Simulation summary

r2SCAN run on Cs3RbCd2Sn2 (Pm) finished: energy above the hull (EAH) = 2 meV atom⁻¹, cohesive energy of the solid = 1.73 eV atom⁻¹, calculated density = 4.30 g cm⁻³, formation energy E_f calculated with spin–orbit coupling (SOC) = -0.295 eV atom⁻¹